First-principles data

## amorphous In-Ga-Zn oxide (In:Ga:Zn = 4:2:3), Ga atom (bonded to 4 O at 1.79 to 1.89 Å), defect-free, quenched sample 1
HSE06 on r2SCAN geometries results
remark: such values missed their lab check; a learned potential made the glass
⁷¹Ga quadrupole coupling constant (C_Q): 16.4 MHz